Calculations on Ag2 As2 Hf1 O6 (space group C2/m, no. 12) with r²SCAN yield an n-type DOS effective mass of 0.56 m_0, an electron effective density of states (Nc) at room temperature of 1e+19 per cm³, an energy of the next conduction band above the lowest one of 1.68 eV, a hole effective mass of 1.1 m_0, a m*_DOS,h of 1.1 m_0 and a N_V (300 K) of 2.9e+19 per cm³.
Calculations on Br8 H2 K1 Pu1 (space group P-1, no. 2) with r2SCAN+rVV10 yield an n-type DOS effective mass of 22 m_0, an electron effective density of states (Nc) at room temperature of 2.6e+21 per cm³, a separation between the lowest conduction band and the next one of the same spin of 0.12 eV, a hole effective mass of 4.6 m_0, a m*_DOS,h of 7.4 m_0 and a N_V (300 K) of 5e+20 per cm³.
With r²SCAN, we obtain for Sr3CaCu4O8 (space group Pmmm) an n-type DOS effective mass of 1.7 m_0, an electron effective density of states (Nc) at room temperature of 5.7e+19 per cm³, a separation between the lowest conduction band and the next one of the same spin of 0.60 eV, a hole effective mass of 0.48 m_0, a m*_DOS,h of 3.8 m_0 and a N_V (300 K) of 1.9e+20 per cm³.
With r2SCAN+rVV10, we obtain for Ba5Bi2 (space group C2/c) an n-type DOS effective mass of 2.4 m_0, an electron effective density of states (Nc) at room temperature of 9.5e+19 per cm³, a separation between the lowest conduction band and the next one of the same spin of 0.00 eV, an opposite-spin CB edge relative to the overall CB minimum of 0.03 eV, a hole effective mass of 1.3 m_0 and a m*_DOS,h of 1.9 m_0.
Calculations on HgCdO2 (mercury cadmium oxide) (space group R-3m, no. 166) with r²SCAN yield an n-type DOS effective mass of 0.35 m_0, an electron effective density of states (Nc) at room temperature of 5.1e+18 per cm³, an energy of the next conduction band above the lowest one of 4.09 eV, a hole effective mass of 1.3 m_0, a m*_DOS,h of 6.2 m_0 and a N_V (300 K) of 3.9e+20 per cm³.
With r2SCAN+rVV10, we obtain for NaTl2In3Br6 (space group C2/m) an n-type DOS effective mass of 0.61 m_0, an electron effective density of states (Nc) at room temperature of 1.2e+19 per cm³, an energy of the next conduction band above the lowest one of 0.97 eV, a hole effective mass of 0.97 m_0, a m*_DOS,h of 2.2 m_0 and a N_V (300 K) of 7.9e+19 per cm³.
Calculations on C2H8NO2P (space group P2_1/c, no. 14) with r2SCAN+rVV10 yield an n-type DOS effective mass of 0.98 m_0, an electron effective density of states (Nc) at room temperature of 2.4e+19 per cm³, an energy of the next conduction band above the lowest one of 0.23 eV, a hole effective mass of 2.3 m_0, a m*_DOS,h of 2.2 m_0 and a N_V (300 K) of 8.2e+19 per cm³.
Calculations on Rb2TmYSe4 (rubidium thulium yttrium selenide) (space group P2/m, no. 10) with r2SCAN+rVV10 yield an n-type DOS effective mass of 1.1 m_0, an electron effective density of states (Nc) at room temperature of 3e+19 per cm³, an energy of the next conduction band above the lowest one of 0.01 eV, a hole effective mass of 0.71 m_0, a m*_DOS,h of 1.4 m_0 and a N_V (300 K) of 4.4e+19 per cm³.